Computed values

We ran HSE06 (relaxed in HSE06) on vacant O site in amorphous In–Ga oxide (In:Ga = 3:1) (180-atom sample no. 3, Fermi level at the conduction band minimum, against ½O2) (remark: a learned potential made the glass; not checked against measurements) and found that its lowest formation energy plus long-range migration barrier (charge +2) is 3.06 eV. We ran RPBE//rev-vdW-DF2 on the reaction Si(CH3)2(OC(CF3)(CHC(CF3)(O)))* → hfac* + Si(CH3)2* on Ir(111) (hfac: hexafluoroacetylacetonate) (remark: not checked against measurements) and found that its reaction energy (each species adsorbed separately) is 0.18 eV. We ran ωB97X-D3(BJ) on gaseous P(iPr)Cl2 (name: dichloro(isopropyl)phosphine) and found that its P-C distance (center to ligand) is 1.842 Å, its P-Cl distance (center to ligand) is 2.057 Å, its C-P-Cl angle is 100 degrees and its Cl-P-Cl angle is 101 degrees. We ran r2SCAN + a Boltzmann size-effect model on AlB2-type tantalum diboride ((10-10) top surface, current along [-12-10], single crystal with fully diffuse surfaces) (remark: not checked against measurements; its bulk resistivity comes from a calculation that missed its lab check) and found that its thin-film resistivity at 295 K (5 nm thick) is 17.0 μΩ cm, its thin-film resistivity at 295 K (10 nm thick) is 14.4 μΩ cm and its thin-film resistivity at 295 K (20 nm thick) is 13.0 μΩ cm. When the H–N complex (H_i–N_Si) in diamond cubic elemental silicon (charge 0, atom: N with 3 Si at 1.83 to 1.84 Å, part of the defect) is calculated with r2SCAN ΔSCF (remark: such values missed their lab check; one k-point can split like atoms by about 0.3 eV), the core-level N 1s binding-energy shift (relative to N on Si's site at charge -1) is 0.52 eV, the initial-state part of the N 1s shift (relative to N on Si's site at charge -1) is 0.41 eV and the final-state (screening) part of the N 1s shift (relative to N on Si's site at charge -1) is 0.11 eV. When the vacancy–vacancy complex (V_Zr–V_O) in monoclinic zirconium(IV) oxide (space group No. 14) (charge -1, spin 1/2, on the O site with 3 Zr at a mean 2.09 Å, about C1 symmetry, nucleus: O with 3 Zr at 2.06 to 2.17 Å, 2.6 Å from the atom with the most spin) is calculated with DD-PBE0 on HSE06 geometries (remark: this charge is never the stable one), the isotropic ¹⁷O hyperfine coupling a is -11.1 MHz, the axial ¹⁷O hyperfine coupling b (A∥ = a + 2b) is -8.13 MHz, the quadrupole coupling eQVzz/h of ¹⁷O is 0.97 MHz and the net spin on the atom (in its Voronoi cell) is 0.045 electrons. When t-ZrO2:Sc (P42/nmc) with 18.8% Sc on the cation sublattice and 4.69% charge-compensating V_O on the O sublattice (stress-free, one quasi-random Zr26Sc6O61 cell) is calculated with PBEsol (remark: the same calculation in r2SCAN+rVV10 missed its lab check), the mean static permittivity (at fixed strain) is 31.3, the lowest principal static permittivity (at fixed strain) is 26.0, the middle principal static permittivity (at fixed strain) is 32.2 and the highest principal static permittivity (at fixed strain) is 35.6. When AlMe2Cl adsorbed on GaN(10-10), with one NH2 on each top Ga and one H on each top N (coverage 1.01 per nm², intact) is calculated with rev-vdW-DF2//r2SCAN+rVV10 (remark: not checked against measurements; counts from the monomer, though the vapour can be largely dimers), the adsorption energy (negative if bound) is -1.73 eV.